Computed values

- rocksalt GaAs: GFN1-xTB (tight binding) longitudinal sound velocity v<sub>l</sub> (polycrystalline) 4.069 km s⁻¹, v<sub>t</sub> (polycrystal) 1.959 km s⁻¹, Debye temperature Θ<sub>D</sub> from the average sound velocity 243.2 K; vs observed: GaAs (F-43m): longitudinal speed of sound 5.24 km/s, transverse speed of sound 3.35 km/s (300 K); GaAs (phase not stated): Debye temperature 345 K (listed as high-temperature value)
- tetragonal Zn<sub>2</sub>TiO<sub>4</sub>, substitutional Si on the Zn site (Si<sub>Zn</sub>) (6-fold site), 1-in-8 replacement: DFT-PBEsol substitution energy E<sub>sub</sub> -1.17 eV